First-principles data

When the band of the wag of NH2 bonded to Hf and N (mixed with the bend of OH bonded to Hf and Si; one mode per cell) at the reacting site after the step O-HfCl3* + N2H4 → O-HfCl2(NHNH2)* + HCl (earlier: HfCl4 binds at O-H and loses Cl as HCl) on alpha-cristobalite SiO2 (101) surface carrying 4.9 × 10¹⁴ single silanols/cm² (simulation cell of 1.6 nm²) is calculated with r2SCAN+rVV10 (remark: such values missed their lab check in r2SCAN+rVV10; the product may have lower forms), the harmonic wavenumber is 1056 cm-1.